compound, space group, system, method, density of electronic states g(E) within roughly 0.4 eV on either side of the Fermi level [states/eV per atom]
Pt3Pd4Au, C2/m, "neutral Au-on-Pt antisite (next to 8 Pd and 4 Pt), 32-atom cell", DFT-HSE06, 1.080
Al3Cu2Rh, #164, "neutral aluminum vacancy (8-fold site), supercell of 36 atoms", DFT-PBEsol, 0.264
Ba3Ge2Si2, #71, "arsenic at the silicon position, 1/10 substitution", DFT-HSE06, 0.407
A15 Cr3Si, -, "iridium at the chromium position, 1/24 substitution", DFT-HSE06, 0.486